According to HSE06 at r²SCAN's lattice, the silicon-nitrogen pair (Si_{Y}–N_{O}) in cubic yttria (space group Ia3̄, #206) (C1 geometry, q = +1) has an average Si–O bond length over 3 bonds to the defect Si of 1.685 angstrom and a d(N–Si) at the defect of 1.782 angstrom.